Computed values

Formula, Space group, System, Functional, Remark, E_form [eV per atom], observed
monoclinic Hf1 O4 Zr1, #14, -, SevenNet-l3i5 (machine-learned potential), -, -3.41, -
δ-HAlO₂, #58, -, revPBE, doubtful: it includes the strain energy of another functional's geometry, -2.08, "Al2O3(H2O) (boehmite, Cmcm): formation enthalpy = -1980.7 kJ/mol, or -2.5661 eV/atom (298 K)"
cubic Fe4 N1, #221, -, SevenNet-l3i5 (machine-learned potential), -, -0.06, "formation enthalpy = -11.1 kJ/mol (γ', 298 K)"
trigonal Al2 C1 S1, #156, -, DFT-PBEsol, -, -0.44, -
Fe3IrPtNi, P4mm, -, SevenNet-l3i5 (machine-learned potential), not the ground state, -0.08, -
tetragonal Cl1 Cs1 I2 Sn1, #123, -, DFT (LDA), doubtful: it includes the strain energy of another functional's geometry, -1.45, -
SnSSe, -, sheet, PET-OMat-S (machine-learned potential), -, -0.36, -
orthorhombic Al1 B3 P4, #38, -, DFT-r2SCAN, doubtful: it includes the strain energy of another functional's geometry, 0.12, -
monoclinic Ag1 Al1 Na4 Sn2, #12, -, revPBE, -, -0.14, -
hexagonal Ca1 P1 Pb1, #187, -, DFT-PBEsol, -, -0.36, -
tetragonal S4 Ti1 Zr1, #115, -, DFT-r2SCAN, -, -1.33, -
monoclinic Hf1 N6 Ti1 Zr4, #6, -, DFT (LDA), doubtful: it includes the strain energy of another functional's geometry, -2.16, -
orthorhombic Ag1 Al1 Cu1, #47, -, DFT-PBEsol, -, 0.26, -
orthorhombic Ge2 Li1 Pt1, #58, -, SevenNet-l3i5 (machine-learned potential), -, -0.40, -
Cu6ZnBi, Pmm2, -, DFT-PBE, -, 0.09, -
monoclinic Bi1 S2 Sb3 Te4, #8, -, revPBE+D3(BJ), doubtful: it includes the strain energy of another functional's geometry, -0.24, -
orthorhombic Li1 Nb1 O3, #63, -, RPBE, -, -2.39, "Li1 Nb1 O3 (hexagonal, R3c): formation enthalpy = -1365.2 kJ/mol (298 K)"
orthorhombic Nb1 Si6 Ta1 W1, #42, -, MACE-MPA-0 (machine-learned potential), -, -0.43, -
tetragonal O6 Pb1 Sr2 Ti1, #87, -, DFT-PBEsol, -, -2.52, -
trigonal Ge2 S1 Se3, #164, -, MACE-MPA-0 (machine-learned potential), doubtful: it includes the strain energy of another functional's geometry, -0.12, -
CaCH2S3Cl, C2/m, -, BLYP, doubtful: it includes the strain energy of another functional's geometry, -0.71, -
orthorhombic Co1 Fe1 Ir1 Pd1, #47, -, SevenNet-0 (machine-learned potential), -, 0.04, -
orthorhombic Cd5 Se1 Te4, #44, -, PET-OMat-S (machine-learned potential), -, -0.49, -
orthorhombic As1 Au1 F4, #65, -, r2SCAN+D3(BJ), -, -1.34, -